Q: What does PBEsol on HSE06 geometries give for a Hf substitutional on Ge adjacent to an O monovacancy in α-quartz germanium dioxide (charge +1, spin 1/2, about C1 symmetry, nucleus: Ge with 4 O at 1.73 to 1.75 Å, 3.19 Å from the atom with the most spin) (remark: this charge is never the stable one)?
A: The ⁷³Ge quadrupolar coupling constant is 7.69 MHz and the integrated spin magnetization in the atom's Voronoi volume is 0.015 electrons.